Computed values

r²SCAN+rVV10 predicts that S_1 on Cu(110) has a closest Cu separation at the energetically most favourable adsorption site of 2.35 angstrom, a had at the global-minimum site (zero at the clean surface's outermost atom) of 1.07 angstrom, an atoms-in-molecules (AIM) charge at the lowest-energy site of -0.76 e and an adatom local spin magnetic moment, magnitude, by Hirshfeld analysis at the energetically most favourable site of 0.00 μ_B.